Within PW91, Mo2N (R-3m) (ε_biax = -2.25% in the (0001) plane) is found to have a calculated band gap of 0.00 eV. Measurements on unstrained Mo2N (phase not stated) find a band gap of 0 eV (a metal, no gap).